Within PBE+U, V$_{3}$SbO$_{6}$ (R3) is found to have a largest on-site spin moment of 2.630 Bohr magnetons.

Within HSE, InGaAlAs$_{3}$ (P3m1) is found to have a calculated energy band gap of 0.73 eV.